{"formula": "cubic CdS(110) with a Tb(101̄0) overlayer", "xc": "r2SCAN+rVV10 with HSE06 band edges", "remark": "this method failed a lab check: a barrier's change between two metals on one substrate; 4f levels left out", "electron barrier [eV]": -0.19, "hole barrier [eV]": 2.30}